{"compound": "4H-SiC", "system": "interstitial carbon next to scandium on the silicon site, 4H polytype, charge -2, spin 1/2, on the quasi-cubic site of Si, about Cs symmetry, nucleus: Sc with 5 C at 2.09 to 2.17 Å, part of the defect, 2.09 Å from the atom with the most spin", "method": "DD-PBE0 on HSE06 geometries", "remark": "not checked against measurements; the sign means little, as η is near 1", "nuclear quadrupole coupling constant of ⁴⁵Sc [MHz]": 22.3}
{"compound": "wurtzite AlN", "space_group": "#186", "system": "hydrogen interstitial defect next to scandium on the aluminum site, charge 0, spin 1/2, about Cs symmetry, nucleus: Sc with 1 H at 2.03 Å and 4 N at 2.05 to 2.11 Å, part of the defect, 2.03 Å from the atom with the most spin", "method": "r²SCAN on HSE06 geometries", "remark": "not checked against measurements; this charge is never the stable one", "nuclear quadrupole coupling constant of ⁴⁵Sc [MHz]": -16.2}
{"compound": "HfZrO4", "space_group": "#7", "system": "tungsten on the hafnium site next to scandium on the hafnium site, polar orthorhombic phase, Hf and Zr in alternate (001) planes, charge 0, spin 1/2, about C1 symmetry, nucleus: Sc with 7 O at 2.06 to 2.49 Å, part of the defect, 3.57 Å from the atom with the most spin", "method": "r²SCAN on HSE06 geometries", "remark": "not checked against measurements", "nuclear quadrupole coupling constant of ⁴⁵Sc [MHz]": -15.7}
{"compound": "monoclinic HfO2", "space_group": "#14", "system": "scandium on the hafnium site next to lutetium on the hafnium site, charge -1, spin 1/2, about C1 symmetry, nucleus: Sc with 7 O at 2.06 to 2.25 Å, part of the defect, 2.1 Å from the atom with the most spin", "method": "HSE06", "remark": "not checked against measurements; this charge is never the stable one; the sign means little, as η is near 1", "nuclear quadrupole coupling constant of ⁴⁵Sc [MHz]": -5.30, "EFG asymmetry parameter η": 0.98}
{"compound": "rocksalt MgO", "system": "scandium on the magnesium site next to fluorine on the oxygen site, charge +1, spin 1/2, about C2v symmetry, nucleus: Sc with 5 O at 2.12 to 2.20 Å and 1 F at 2.26 Å, part of the defect and with the most spin", "method": "r²SCAN on HSE06 geometries", "remark": "not checked against measurements; the sign means little, as η is near 1", "nuclear quadrupole coupling constant of ⁴⁵Sc [MHz]": -14.4}
{"compound": "wurtzite GaN", "system": "nitrogen-site vacancy next to scandium on the gallium site, charge +2, spin 1/2, about Cs symmetry, nucleus: Sc with 3 N at 2.02 to 2.05 Å, part of the defect and with the most spin", "method": "DD-PBE0 on HSE06 geometries", "remark": "not checked against measurements", "nuclear quadrupole coupling constant of ⁴⁵Sc [MHz]": -33.9}